We ran HSE06 on the point defect Co_{Hf} in ZrHfO4 (space group Pc, monoclinic) (polar orthorhombic phase, Hf and Zr in alternate (001) planes, charge -1, spin 2, about C1 symmetry, nucleus: Zr with 7 O at 2.00 to 2.29 Å, 3.54 Å from the atom with the most spin) (remark: hardly checked against measurements for such a metal; the isotropic part is numerically unsure by about 3 MHz; the isotropic part lacks core polarization) and found that its a_iso(⁹¹Zr) is -1.87 MHz.
We ran r2SCAN on HSE06 geometries on the (Sc_{Zr} + Nb_{Zr}) complex in monoclinic ZrO2 (space group P21/c, monoclinic) (charge +1, spin 1/2, about C1 symmetry, nucleus: Zr with 7 O at 2.04 to 2.27 Å, 2.18 Å from the atom with the most spin) (remark: a lower, rearranged state exists; the isotropic part is numerically unsure by about 3 MHz; the isotropic part lacks core polarization; in a test radical the isotropic part was over 25% off the all-electron value) and found that its a_iso(⁹¹Zr) is 9.58 MHz.
We ran HSE06 on Zr on Y's site next to a vacancy of Y in cubic Y2O3 (space group Ia-3) (charge -1, spin 1/2, on the Y site with 6 O at a mean 2.28 Å and the Y site with 6 O at a mean 2.28 Å, about C1 symmetry, nucleus: Zr with 6 O at 1.98 to 2.28 Å, part of the defect, 5.71 Å from the atom with the most spin) (remark: this charge is never the stable one; the isotropic part is numerically unsure by about 3 MHz; the isotropic part lacks core polarization) and found that its a_iso(⁹¹Zr) is 0.02 MHz.
When the (Zr_{Al} + Y_{Al}) complex in α-Al2O3 (charge 0, spin 1/2, about C3 symmetry, nucleus: Zr with 6 O at 2.05 to 2.16 Å, part of the defect and with the most spin) is calculated with DD-PBE0 on HSE06 geometries (remark: hardly checked against measurements for such a metal; much of the isotropic part may be the PAW potential's error; the isotropic part is numerically unsure by about 3 MHz; the orbital term is left out, and may be large; the isotropic part lacks core polarization), the a_iso(⁹¹Zr) is 87.9 MHz.
We ran PBEsol on HSE06 geometries on the (V_{Al} + Zr_{Al}) complex in AlN (charge 0, spin 1, about Cs symmetry, nucleus: Zr with 5 N at 1.95 to 2.57 Å, part of the defect, 4.27 Å from the atom with the most spin) (remark: the isotropic part is numerically unsure by about 3 MHz; the isotropic part lacks core polarization) and found that its a_iso(⁹¹Zr) is 1.18 MHz.
We ran PBEsol on HSE06 geometries on Y on Hf's site next to Zr on Hf's site in HfO2 (space group Pca21) (charge +1, spin 1, about C1 symmetry, nucleus: Zr with 7 O at 2.03 to 2.26 Å, part of the defect, 4.37 Å from the atom with the most spin) (remark: the isotropic part is numerically unsure by about 3 MHz; the electron may be partly the host's own; the isotropic part lacks core polarization) and found that its a_iso(⁹¹Zr) is 0.09 MHz.
We ran HSE06 on the (N_{O} + La_{Zr}) complex in zircon (ZrSiO4) (charge +1, spin 1/2, about C1 symmetry, nucleus: Zr with 7 O at 2.04 to 2.50 Å and 1 N at 2.26 Å, 2.26 Å from the atom with the most spin) (remark: a lower, rearranged state exists; the isotropic part is numerically unsure by about 3 MHz; the isotropic part lacks core polarization) and found that its a_iso(⁹¹Zr) is 9.48 MHz.